Crystal & Space group & Case & Method & Remark & ⁶³Cu anisotropic hyperfine constant b (A∥ = a + 2b) [MHz] \\
\hline
diamond-cubic germanium & Fd-3m, cubic & copper at a substitutional site (Cu$_{Ge}$), at the measured lattice, charge 0, spin 1/2, about Cs symmetry, nucleus: Cu with 4 Ge at 2.30 to 2.38 Å, part of the defect and with the most spin & PBEsol on HSE06 geometries & transition-metal guests' couplings missed their lab check; probably depends on the cell's size; sensitive to the k-mesh; rough, as it's sensitive to the k-mesh; the orbital term is left out, and may be large & 26.6 \\
zinc blende gallium(III) phosphide & - & substitutional copper on the gallium site (Cu$_{Ga}$), charge -1, spin 1/2, about C1 symmetry, nucleus: Cu with 4 P at 2.29 to 2.30 Å, part of the defect and with the most spin & PBEsol on HSE06 geometries & transition-metal guests' couplings missed their lab check; the orbital term is left out, and may be large & -55.9 \\
baddeleyite-type hafnia & - & copper–silicon complex (Cu$_{i}$–Si$_{Hf}$), charge +2, spin 1/2, about C1 symmetry, nucleus: Cu with 5 O at 1.91 to 2.24 Å, 1 Si at 2.52 Å and 1 Hf at 2.74 Å, part of the defect and with the most spin & hybrid DFT (HSE06) & transition-metal guests' couplings missed their lab check; the orbital term is left out, and may be large & -268 \\
alpha-quartz silicon dioxide & P3$_{2}$21, trigonal & copper–germanium complex (Cu$_{i}$–Ge$_{Si}$), charge 0, spin 1/2, about C1 symmetry, nucleus: Cu with 2 O at 1.93 to 1.98 Å and 1 Ge at 2.33 Å, part of the defect and with the most spin & DD-PBE0 on HSE06 geometries & transition-metal guests' couplings missed their lab check; this charge is never the stable one; the orbital term is left out, and may be large & -92.8 \\